Relaxed structures from a DFT study of Ni(cyclo[C(CHCH3)CHCHCHCH])(EtCp) adsorbed on Al-terminated Ni2Al3(10-11)

They can include metastable forms and reference structures, such as a clean host or a free molecule. Learned potentials proposed many of the starting structures, and made any amorphous part.

A slab (Al96C14H17Ni49), relaxed in rev-vdW-DF2 with the first 80 atoms held:
176
Lattice="14.4624 0 0 -5.5086 13.3723 0 0 0 27.5" pbc="T T F"
Al 3.022 0.398 6
Al 11.372 2.069 6
Al 5.26 3.741 6
Al -0.852 5.412 6
Al 7.498 7.084 6
Al 1.386 8.755 6
Al 9.737 10.427 6
Al 3.625 12.099 6
Al 5.679 1.039 6.108
Al 8.526 1.554 6.054
Al -0.432 2.711 6.108
Al 2.414 3.226 6.054
Al 7.918 4.382 6.108
Al 10.764 4.897 6.054
Al 1.806 6.054 6.108
Al 4.652 6.569 6.054
Al 10.156 7.725 6.108
Al -1.46 8.24 6.054
Al 4.044 9.397 6.108
Al 6.891 9.912 6.054
Al -2.068 11.068 6.108
Al 0.779 11.583 6.054
Al 6.283 12.74 6.108
Al -5.333 13.255 6.054
Ni 1.365 1.507 7.418
Ni 9.716 3.178 7.418
Ni 3.604 4.85 7.418
Ni -2.508 6.521 7.418
Ni 5.842 8.193 7.418
Ni -0.27 9.864 7.418
Ni 8.081 11.536 7.418
Ni 1.969 13.207 7.418
Ni 10.133 0.478 7.528
Ni 4.022 2.149 7.528
Ni 12.372 3.821 7.528
Ni 6.26 5.492 7.528
Ni 0.148 7.164 7.528
Ni 8.498 8.835 7.528
Ni 2.386 10.507 7.528
Ni -3.725 12.178 7.528
Al 5.819 0.945 8.839
Al -0.292 2.617 8.839
Al 8.058 4.288 8.839
Al 1.946 5.96 8.839
Al 10.296 7.631 8.839
Al 4.184 9.303 8.839
Al -1.928 10.974 8.839
Al 6.423 12.646 8.839
Al 2.973 0.43 8.892
Al 8.477 1.587 8.946
Al 11.324 2.102 8.892
Al 2.365 3.258 8.946
Al 5.212 3.773 8.892
Al 10.716 4.929 8.946
Al -0.9 5.445 8.892
Al 4.604 6.601 8.946
Al 7.45 7.116 8.892
Al -1.508 8.273 8.946
Al 1.338 8.788 8.892
Al 6.843 9.944 8.946
Al 9.689 10.459 8.892
Al 0.73 11.616 8.946
Al 3.577 12.131 8.892
Al -5.381 13.287 8.946
Ni 10.275 0.383 10.257
Ni 4.163 2.054 10.257
Ni 12.514 3.726 10.257
Ni 6.402 5.397 10.257
Ni 0.29 7.069 10.257
Ni 8.64 8.74 10.257
Ni 2.529 10.412 10.257
Ni -3.583 12.083 10.257
Ni 12.932 1.025 10.366
Ni 6.82 2.696 10.366
Ni 0.708 4.368 10.366
Ni 9.058 6.04 10.366
Ni 2.946 7.711 10.366
Ni -3.166 9.383 10.366
Ni 5.185 11.054 10.366
Ni -0.927 12.726 10.366
Al 8.601 1.511 11.645
Al 2.487 3.183 11.644
Al 4.727 6.512 11.649
Al -1.382 8.185 11.643
Al 2.929 0.49 11.708
Al 5.792 0.97 11.735
Al 11.27 2.123 11.732
Al -0.346 2.647 11.749
Al 8.019 4.312 11.739
Al 10.858 4.835 11.691
Al 1.923 5.976 11.713
Al 4.133 9.327 11.717
Al 6.968 9.85 11.668
Al 9.61 10.5 11.682
Al 0.857 11.526 11.654
Al 6.398 12.669 11.698
Al -5.242 13.202 11.673
Al 5.167 3.789 11.788
Al -0.933 5.476 11.768
Al 7.412 7.145 11.79
Al 10.252 7.662 11.754
Al 1.298 8.81 11.784
Al -1.981 11.019 11.773
Al 3.532 12.168 11.77
Ni 13.132 0.892 13.214
Ni 9.646 3.249 13.232
Ni 0.879 4.243 13.196
Ni 9.212 5.925 13.199
Ni 3.121 7.583 13.22
Ni 5.736 8.277 13.237
Ni -2.952 9.27 13.199
Ni 5.321 10.959 13.167
Ni 7.986 11.613 13.22
Ni -0.742 12.592 13.225
Ni 1.263 1.537 13.273
Ni 7.017 2.602 13.258
Ni 3.514 4.916 13.284
Ni -2.6 6.525 13.297
Ni -0.354 9.917 13.299
Ni 1.895 13.279 13.278
Al 2.992 0.332 14.331
Al 9.709 10.372 14.301
Al 8.862 1.377 14.396
Al 11.448 2.145 14.385
Al 2.703 3.014 14.409
Al 4.987 6.396 14.424
Al -1.161 7.998 14.398
Al 1.034 11.427 14.441
Al 5.584 1.099 14.476
Al 5.292 3.757 14.495
Al -0.928 5.27 14.455
Al 1.67 6.105 14.451
Al 7.581 7.245 14.496
Al 10.192 7.721 14.532
Al 1.416 8.762 14.495
Al 3.994 9.434 14.488
Al 7.008 9.873 14.509
Al 3.634 12.089 14.488
Al 6.218 12.797 14.457
Al -0.411 2.685 14.557
Al 7.928 4.456 14.606
Al -5.129 13.035 14.603
Al 10.82 4.806 14.666
Al -2.104 11.053 14.678
Ni 8.692 8.989 15.867
C 8.652 4.307 16.744
C -2.624 11.227 16.735
H 8.144 3.339 16.828
C 10.118 4.414 16.806
C -4.927 12.52 16.807
H 10.762 3.534 16.892
C -4.086 11.331 16.91
H 0.98 0.152 16.988
H -2.088 13.347 17.001
H -2.591 8.053 17.111
H -2.292 10.255 17.139
H -1.914 5.601 17.169
C 8.206 12.149 17.226
C 8.149 5.495 17.348
C 9.511 10.253 17.291
H -0.745 12.227 17.259
C -1.831 12.353 17.408
H 7.376 12.844 17.357
C 10.435 5.643 17.454
H 7.093 5.735 17.468
C 8.175 10.778 17.494
C 9.22 6.32 17.718
H 9.912 9.359 17.781
C 11.819 6.024 17.886
H 7.335 10.243 17.937
C -2.388 7.518 18.054
H 9.123 7.303 18.177
H -1.342 7.709 18.334
H -2.023 12.389 18.495
H 12.025 5.506 18.842
H -3.028 7.958 18.834

A slab (Al96C14H17Ni49), relaxed in rev-vdW-DF2 with the first 80 atoms held:
176
Lattice="14.4624 0 0 -5.5086 13.3723 0 0 0 27.5" pbc="T T F"
Al 3.022 0.398 6
Al 11.372 2.069 6
Al 5.26 3.741 6
Al -0.852 5.412 6
Al 7.498 7.084 6
Al 1.386 8.755 6
Al 9.737 10.427 6
Al 3.625 12.099 6
Al 5.679 1.039 6.108
Al 8.526 1.554 6.054
Al -0.432 2.711 6.108
Al 2.414 3.226 6.054
Al 7.918 4.382 6.108
Al 10.764 4.897 6.054
Al 1.806 6.054 6.108
Al 4.652 6.569 6.054
Al 10.156 7.725 6.108
Al -1.46 8.24 6.054
Al 4.044 9.397 6.108
Al 6.891 9.912 6.054
Al -2.068 11.068 6.108
Al 0.779 11.583 6.054
Al 6.283 12.74 6.108
Al -5.333 13.255 6.054
Ni 1.365 1.507 7.418
Ni 9.716 3.178 7.418
Ni 3.604 4.85 7.418
Ni -2.508 6.521 7.418
Ni 5.842 8.193 7.418
Ni -0.27 9.864 7.418
Ni 8.081 11.536 7.418
Ni 1.969 13.207 7.418
Ni 10.133 0.478 7.528
Ni 4.022 2.149 7.528
Ni 12.372 3.821 7.528
Ni 6.26 5.492 7.528
Ni 0.148 7.164 7.528
Ni 8.498 8.835 7.528
Ni 2.386 10.507 7.528
Ni -3.725 12.178 7.528
Al 5.819 0.945 8.839
Al -0.292 2.617 8.839
Al 8.058 4.288 8.839
Al 1.946 5.96 8.839
Al 10.296 7.631 8.839
Al 4.184 9.303 8.839
Al -1.928 10.974 8.839
Al 6.423 12.646 8.839
Al 2.973 0.43 8.892
Al 8.477 1.587 8.946
Al 11.324 2.102 8.892
Al 2.365 3.258 8.946
Al 5.212 3.773 8.892
Al 10.716 4.929 8.946
Al -0.9 5.445 8.892
Al 4.604 6.601 8.946
Al 7.45 7.116 8.892
Al -1.508 8.273 8.946
Al 1.338 8.788 8.892
Al 6.843 9.944 8.946
Al 9.689 10.459 8.892
Al 0.73 11.616 8.946
Al 3.577 12.131 8.892
Al -5.381 13.287 8.946
Ni 10.275 0.383 10.257
Ni 4.163 2.054 10.257
Ni 12.514 3.726 10.257
Ni 6.402 5.397 10.257
Ni 0.29 7.069 10.257
Ni 8.64 8.74 10.257
Ni 2.529 10.412 10.257
Ni -3.583 12.083 10.257
Ni 12.932 1.025 10.366
Ni 6.82 2.696 10.366
Ni 0.708 4.368 10.366
Ni 9.058 6.04 10.366
Ni 2.946 7.711 10.366
Ni -3.166 9.383 10.366
Ni 5.185 11.054 10.366
Ni -0.927 12.726 10.366
Al 2.492 3.188 11.645
Al 10.858 4.84 11.642
Al -1.383 8.202 11.638
Al 5.795 0.958 11.698
Al 8.6 1.501 11.651
Al -0.321 2.636 11.723
Al 8.021 4.312 11.727
Al 1.933 5.969 11.713
Al 4.76 6.495 11.708
Al 7.405 7.149 11.712
Al 10.27 7.662 11.729
Al 4.16 9.317 11.698
Al 6.983 9.84 11.694
Al 0.865 11.513 11.697
Al 6.407 12.659 11.71
Al -5.256 13.194 11.665
Al 2.932 0.477 11.755
Al 11.287 2.119 11.781
Al 5.164 3.791 11.781
Al -0.926 5.477 11.783
Al 1.29 8.806 11.765
Al 9.638 10.485 11.773
Al -1.985 11.007 11.757
Al 3.527 12.167 11.776
Ni 13.1 0.897 13.215
Ni 6.99 2.603 13.194
Ni 0.895 4.247 13.218
Ni 9.252 5.914 13.153
Ni 3.121 7.602 13.169
Ni 5.767 8.233 13.213
Ni -2.991 9.268 13.238
Ni -0.361 9.942 13.243
Ni 5.334 10.956 13.159
Ni -0.779 12.608 13.204
Ni 1.274 1.564 13.269
Ni 9.635 3.22 13.284
Ni 3.545 4.969 13.341
Ni -2.576 6.578 13.282
Ni 7.945 11.548 13.324
Ni 1.827 13.281 13.278
Al 2.977 0.324 14.438
Al 5.516 1.179 14.411
Al 8.765 1.352 14.431
Al 2.772 3.017 14.388
Al 11.015 4.73 14.435
Al 1.703 6.16 14.445
Al 7.511 7.078 14.355
Al -1.119 8.062 14.386
Al 1.449 8.861 14.446
Al 11.382 2.049 14.493
Al -0.49 2.742 14.484
Al 5.35 3.899 14.474
Al 7.914 4.434 14.509
Al -0.838 5.388 14.498
Al 10.095 7.732 14.493
Al 4.068 9.393 14.456
Al 9.676 10.352 14.455
Al 3.538 12.029 14.472
Al 6.157 12.776 14.466
Al -5.1 13.05 14.453
Al 0.877 11.495 14.633
Al 4.782 6.614 14.747
Al 6.906 9.779 14.674
Al -2.038 11.012 14.659
Ni 2.59 10.375 15.932
H -2.775 8.258 16.649
C 4.848 7.234 16.777
C 6.202 9.495 16.79
C -1.551 11.052 16.844
H -0.128 12.803 16.837
C 4.985 8.691 16.919
C -0.265 11.721 16.866
H 7.174 9.026 16.995
H 5.793 6.742 17.063
H 2.701 6.981 17.134
H -2.467 11.6 17.085
C -1.322 9.702 17.323
C 0.708 10.783 17.278
C 5.892 10.819 17.294
C 3.949 9.583 17.369
H 6.615 11.627 17.407
H 3.67 5.529 17.452
C 3.669 6.627 17.537
C 0.045 9.544 17.548
C -2.388 8.685 17.601
C 4.547 10.879 17.622
H 1.711 11.078 17.63
H -4.103 10.025 17.78
H 0.525 8.623 17.881
H 3.079 9.192 17.909
H -1.943 7.838 18.147
H 4.042 11.744 18.051
C -3.588 9.249 18.369
H 3.688 6.885 18.612
H 10.142 8.457 18.58
H -3.273 9.698 19.323

A slab (Al96C14H17Ni49), relaxed in rev-vdW-DF2 with the first 80 atoms held:
176
Lattice="14.4624 0 0 -5.5086 13.3723 0 0 0 27.5" pbc="T T F"
Al 3.022 0.398 6
Al 11.372 2.069 6
Al 5.26 3.741 6
Al -0.852 5.412 6
Al 7.498 7.084 6
Al 1.386 8.755 6
Al 9.737 10.427 6
Al 3.625 12.099 6
Al 5.679 1.039 6.108
Al 8.526 1.554 6.054
Al -0.432 2.711 6.108
Al 2.414 3.226 6.054
Al 7.918 4.382 6.108
Al 10.764 4.897 6.054
Al 1.806 6.054 6.108
Al 4.652 6.569 6.054
Al 10.156 7.725 6.108
Al -1.46 8.24 6.054
Al 4.044 9.397 6.108
Al 6.891 9.912 6.054
Al -2.068 11.068 6.108
Al 0.779 11.583 6.054
Al 6.283 12.74 6.108
Al -5.333 13.255 6.054
Ni 1.365 1.507 7.418
Ni 9.716 3.178 7.418
Ni 3.604 4.85 7.418
Ni -2.508 6.521 7.418
Ni 5.842 8.193 7.418
Ni -0.27 9.864 7.418
Ni 8.081 11.536 7.418
Ni 1.969 13.207 7.418
Ni 10.133 0.478 7.528
Ni 4.022 2.149 7.528
Ni 12.372 3.821 7.528
Ni 6.26 5.492 7.528
Ni 0.148 7.164 7.528
Ni 8.498 8.835 7.528
Ni 2.386 10.507 7.528
Ni -3.725 12.178 7.528
Al 5.819 0.945 8.839
Al -0.292 2.617 8.839
Al 8.058 4.288 8.839
Al 1.946 5.96 8.839
Al 10.296 7.631 8.839
Al 4.184 9.303 8.839
Al -1.928 10.974 8.839
Al 6.423 12.646 8.839
Al 2.973 0.43 8.892
Al 8.477 1.587 8.946
Al 11.324 2.102 8.892
Al 2.365 3.258 8.946
Al 5.212 3.773 8.892
Al 10.716 4.929 8.946
Al -0.9 5.445 8.892
Al 4.604 6.601 8.946
Al 7.45 7.116 8.892
Al -1.508 8.273 8.946
Al 1.338 8.788 8.892
Al 6.843 9.944 8.946
Al 9.689 10.459 8.892
Al 0.73 11.616 8.946
Al 3.577 12.131 8.892
Al -5.381 13.287 8.946
Ni 10.275 0.383 10.257
Ni 4.163 2.054 10.257
Ni 12.514 3.726 10.257
Ni 6.402 5.397 10.257
Ni 0.29 7.069 10.257
Ni 8.64 8.74 10.257
Ni 2.529 10.412 10.257
Ni -3.583 12.083 10.257
Ni 12.932 1.025 10.366
Ni 6.82 2.696 10.366
Ni 0.708 4.368 10.366
Ni 9.058 6.04 10.366
Ni 2.946 7.711 10.366
Ni -3.166 9.383 10.366
Ni 5.185 11.054 10.366
Ni -0.927 12.726 10.366
Al 8.606 1.531 11.647
Al 2.494 3.167 11.638
Al 4.72 6.522 11.643
Al -1.397 8.174 11.648
Al -5.255 13.194 11.64
Al 5.796 0.977 11.73
Al -0.329 2.64 11.733
Al 10.862 4.826 11.675
Al -0.936 5.474 11.747
Al 1.921 5.986 11.716
Al 7.38 7.155 11.693
Al 4.118 9.342 11.747
Al 6.987 9.862 11.683
Al -1.952 10.983 11.716
Al 0.861 11.53 11.666
Al 3.534 12.189 11.748
Al 6.402 12.657 11.701
Al 2.938 0.45 11.783
Al 11.282 2.117 11.762
Al 5.165 3.794 11.769
Al 8.006 4.32 11.77
Al 10.243 7.663 11.763
Al 1.278 8.806 11.765
Al 9.665 10.489 11.814
Ni 9.242 5.908 13.143
Ni 13.123 0.899 13.181
Ni 0.905 4.242 13.177
Ni 3.131 7.608 13.243
Ni 5.745 8.281 13.206
Ni -2.995 9.238 13.226
Ni 5.328 10.934 13.194
Ni -0.766 12.611 13.212
Ni 1.288 1.548 13.292
Ni 7.03 2.599 13.27
Ni 9.666 3.253 13.29
Ni 3.519 4.923 13.263
Ni -2.584 6.544 13.275
Ni -0.369 9.925 13.279
Ni 7.967 11.587 13.275
Ni 1.875 13.275 13.265
Al 7.546 7.165 14.306
Al 8.864 1.343 14.395
Al 11.447 2.119 14.438
Al 2.722 3.048 14.41
Al -0.843 5.349 14.424
Al 4.977 6.412 14.403
Al -1.172 8.028 14.42
Al 3.578 12.023 14.427
Al 6.156 12.827 14.419
Al -5.051 13.005 14.412
Al 3.038 0.384 14.501
Al 5.606 1.115 14.483
Al -0.453 2.731 14.506
Al 5.33 3.804 14.456
Al 1.71 6.12 14.455
Al 1.435 8.813 14.452
Al 9.646 10.261 14.53
Al -2.212 11.105 14.464
Al 0.983 11.447 14.477
Al 10.969 4.785 14.613
Al 10.215 7.602 14.649
Al 6.99 9.822 14.594
Al 8.001 4.447 14.668
Al 4.127 9.339 14.669
Ni 8.522 8.614 15.928
C 8.43 4.798 16.693
C 9.696 5.533 16.804
H 3.136 6.854 16.785
H 5.99 11.134 16.825
C 10.997 4.945 16.905
C 9.895 6.978 16.871
C 4.594 9.364 16.872
C 5.864 10.053 16.888
H 7.594 5.452 16.984
H 9.097 2.74 17.085
H 11.165 3.888 17.114
H 3.659 9.892 17.084
C 11.948 5.983 17.239
C 11.298 7.196 17.229
C 6.859 9.131 17.3
H 7.375 3.025 17.398
H -1.455 5.82 17.434
H 9.106 7.564 17.406
C 4.839 8.022 17.373
H -2.729 8.174 17.437
C 8.376 3.48 17.474
H 4.937 5.189 17.476
C 6.203 7.893 17.614
C 3.767 7.019 17.684
H 7.848 9.457 17.677
H 6.697 7.002 17.997
C 4.273 5.678 18.208
H 3.434 4.995 18.401
H 3.074 7.47 18.419
H 8.604 3.624 18.545
H 4.833 5.799 19.148
